{"compound": "Ge2SeTe", "space_group": "#26", "system": "2D slab, 2-layer slab", "method": "rev-vdW-DF2", "remark": "doubtful: the cells may differ in a second way, such as a distortion that only some of them made, so their differences needn't come from the stated change", "calculated band-gap energy [eV]": 0.6}
{"compound": "CaFe3O4", "space_group": "#221", "method": "AM05", "calculated band-gap energy [eV]": 0.0}
{"compound": "ScAu4(001) surface", "space_group": "#87", "system": "slab thickness = 4.0 Å", "method": "HSE03", "calculated band-gap energy [eV]": 0.0}
{"compound": "HfNb2B4", "space_group": "#71", "method": "HSEsol", "calculated band-gap energy [eV]": 0.0}